DFT results

Compound & Space group & Theory & G [GPa] & Young modulus [GPa] \\
\hline
MgReC2 & No. 194 & r2SCAN meta-GGA & 85 & 227 \\
NaBi3S5 & No. 12 & r2SCAN+rVV10 & 22 & 58 \\
Y2CrTaO7 & No. 74 & r2SCAN+U & 111 & 280 \\
pirquitasite (silver zinc tin sulfide) & No. 82 & r2SCAN+rVV10 & 15 & 42 \\
BaCu2O4 & No. 69 & r2SCAN+U & 24 & 65 \\
2H-vanadium ditelluride & No. 194 & r2SCAN+D4 & 19 & 47 \\
IrGaSi6 & No. 166 & r2SCAN meta-GGA & 55 & 141 \\
NaHg3 & P63/mmc & r2SCAN meta-GGA & 6 & 17 \\